Calculated properties

## single cadmium adatom on suspended monolayer WS2 (1H polytype) without defects, in its adsorbed configuration
r2SCAN+rVV10 results
Bader effective charge of Cd, positive for electron loss: 0.08 e
Hirshfeld spin moment of Cd: 0.00 μB
spin moment of the whole cell (N↑ − N↓): 0 μB
shortest Cd-S distance: 3.47 Å

## zinc oxide [P6_3mc], Cd substituting for Zn at an IDB*-type inversion domain boundary on (10-10), in the q = 0 charge state
DFT (r2SCAN) results
QTAIM charge of Cd in the site adjacent to the fault plane: 1.22 e
nearest-neighbor distance of Cd on the site nearest the fault plane: 2.14 Å
cadmium Bader net charge away from the fault (bulk-like site): 1.22 e
Cd nearest-neighbour distance far from the fault plane: 2.16 Å
defect relaxation volume away from the fault, in the bulk-like region: 7.6 Å3

## gallium nitride [P6_3mc], substitutional Cd on the Ga site at the (11-20) prismatic stacking fault, displacement vector 1/2[1-101], charge state -1
DFT (r2SCAN) results
QTAIM charge of Cd in the site adjacent to the fault plane: 1.00 e
nearest-neighbor distance of Cd on the site nearest the fault plane: 2.121 Å
cadmium Bader net charge away from the fault (bulk-like site): 1.01 e
Cd nearest-neighbour distance far from the fault plane: 2.182 Å

## gold [Fm-3m], Cd_Au at the ISF on the (111) plane
r2SCAN (VASP) results
QTAIM charge of Cd in the site adjacent to the fault plane: 0.7 e
minimum Cd–Au separation for the site nearest the fault plane: 2.922 Å
Cd off-site displacement (site nearest the fault plane): 0.01 Å
cadmium Bader net charge away from the fault (bulk-like site): 0.7 e
d_min(Cd–Au) far from the fault: 2.922 Å
off-center displacement of Cd far from the fault: 0.00 Å

## an extra Cd atom in hydrogenated amorphous silicon carbonitride (SiCN:H) with 39% H, charge +1, mean over cells' lowest sites
DFT (r2SCAN) results
remark: the glass is a bond-switching model
Bader effective charge of Cd, positive for electron loss: 0.64 e
spin moment of the whole cell (N↑ − N↓): 1 μB

## gallium arsenide [F-43m], Cd substituting for Ga at the (110) antiphase boundary, after shear displacement parallel to the boundary plane, starting from the ideal structure, defect charge q = -1
r2SCAN (VASP) results
QTAIM charge of Cd in the site adjacent to the fault plane: 0.3 e
minimum Cd–Ga separation for the site nearest the fault plane: 2.476 Å
Cd off-site displacement (site nearest the fault plane): 0.02 Å
cadmium Bader net charge away from the fault (bulk-like site): 0.5 e
d_min(Cd–As) far from the fault: 2.574 Å
off-center displacement of Cd far from the fault: 0.01 Å

## platinum [Fm-3m], Cd substituting for Pt at the unstable stacking fault for 1/6[11-2] slip on (111)
DFT (r2SCAN) results
QTAIM charge of Cd in the site adjacent to the fault plane: 0.75 e
nearest-neighbor distance of Cd on the site nearest the fault plane: 2.797 Å
cadmium Bader net charge away from the fault (bulk-like site): 0.76 e
Cd nearest-neighbour distance far from the fault plane: 2.798 Å
defect relaxation volume away from the fault, in the bulk-like region: 2.8 Å3

## one excess Cd atom in organosilicate low-k dielectric (SiCOH) with 1/4 of bridges as CH2, charge 0 e, most stable site in each amorphous cell, cell-averaged
DFT (r2SCAN) results
remark: the glass is a bond-switching model
Bader effective charge of Cd, positive for electron loss: 0.08 e
spin moment of the whole cell (N↑ − N↓): 0 μB